When NbTaLiNaO<sub>6</sub> in R3, rhombohedral ((11-20) in-plane biaxial strain of -1.5%) is calculated with HSE06@PBE, the calculated lowest direct band-gap energy E<sub>dir</sub> is 5.054 eV.

When NiPtSi<sub>2</sub> in Pmc2<sub>1</sub>, orthorhombic (uniaxially strained by -1% along [010]) is calculated with DFT-PBE, the electronic density of states at the Fermi level N(E<sub>F</sub>) is 0.236 states/eV per atom, the E(ε) − E(0) is 0.705 meV per atom and the uniaxial stress (+ tensile, − compressive) is -1.724 GPa.

When HfZrO4 in P-4m2 (+3% biaxial strain in the (001) plane) is calculated with DFT-PBEsol, the calculated electronic band gap is 3.65 eV.

When monoclinic Cu1 Ga1 O4 Si1 in Cc (+3% biaxial strain in (001), no Poisson relaxation) is calculated with optB88-vdW, the directionally averaged hole effective mass (harmonic mean) is 2.891 m₀.

When InGa4As5 in R3m is calculated with PBE+D3, the cell volume per atom is 24.5 Å^3/atom.

We ran rigid-ion Morse (force field) on GeSiO4 in Cmmm (+1% uniaxial strain along [100]) and found that its E(ε) − E(0) is 0.925 meV per atom and its uniaxial stress (+ tensile, − compressive) is 3.287 GPa.

When SbBiN<sub>2</sub>O in Cc, monoclinic is calculated with DFT-PBEsol, the smallest first-neighbour distance of nitrogen is 2.097 Å and the maximum distance from N to its first-shell neighbors is 2.382 Å.

We ran PET-OMat-S (machine-learned potential) on GaIn<sub>3</sub>N<sub>4</sub> in P-43m, cubic and found that its bulk elastic modulus is 128 GPa.